Computed values

clean Cu(111) surface, bis(cyclopentadienyl)ruthenium adsorbed on a full inhibitor layer of ethanol (bound by EtOH → C2H5O* + ½ H2; 4.7 per nm²), less one molecule per cell,, cell footprint 1.48 nm², gas pressure set to 10 Pa / transition-state theory on rev-vdW-DF2//r2SCAN+rVV10 (remark: not checked against measurements; with estimated vibrations) / log10 of the equilibrium fractional coverage by the intact molecule, ignoring reactions (250 °C): -8.6
clean Ru(0001) surface, reaction [C6H15O3Si]* + Ru(chd)(CO)3 → [C6H15O3Si]Ru(chd)(CO)2* + CO (Ru(chd)(CO)3 = tricarbonyl(1,3-cyclohexadiene)ruthenium) at a full inhibitor layer of trimethoxy(propyl)silane (bound by Si(nPr)(OMe)3 → SiC6H15O3* + ½ H2; 1.9 per nm²), cell footprint 1.57 nm², gas pressure set to 10 Pa / transition-state theory on rev-vdW-DF2//r2SCAN+rVV10 (remark: not checked against measurements; with estimated vibrations) / log10 of the rate constant of the reaction from the adsorbed state in s⁻¹ (250 °C): -8.1
OSG (SiCOH) with one methyl group per three Si atoms (modeled as Si30C10O55H30), reaction Si-O + NH3 → Si-NH2 + H-O of one molecule with one Si-O bond, one scissile bond of 1.62 Å selected for a low-lying transition state, with 4 O around the target Si and 2 Si around the leaving O, whose other bond is at 122° to it / transition-state theory on r2SCAN+rVV10 (remark: not checked against measurements; the glass is a bond-switching model; the starting state may be no true minimum; no tunnelling or back reaction) / log10 of the prefactor in s⁻¹ (including the zero-point term, 25 °C): 12.0 / log10 of the rate constant in s⁻¹ (once the molecule is beside the bond, 400 °C): 2.4 / log10 of the prefactor in s⁻¹ (including the zero-point term, 400 °C): 11.0 / log10 of the rate constant in s⁻¹ (once the molecule is beside the bond, 900 °C): 5.7 / log10 of the prefactor in s⁻¹ (including the zero-point term, 900 °C): 10.6
low-density amorphous InGaZnO4 (5.24 g/cm³), H atom (neighbours Zn at 1.53 Å (which has 3 O), In at 2.39 Å (6 O); nearest O at 2.49 and 2.52 Å) at an O vacancy holding one H (charge -1; as H on metal; the missing O was bonded to 2 In and 1 Zn; nearest metals In at 1.6 Å, In at 1.8 Å, Zn at 2.2 Å, Zn at 2.6 Å and In at 3.4 Å) / r2SCAN (remark: such values missed their lab check, which had only other elements; a learned potential made the glass; metals trap two of the electrons, and in HSE06 such forms are almost never as stable as charge +1) / quadrupole coupling C_Q of ²H: 0.076 MHz / field-gradient asymmetry η: 0.12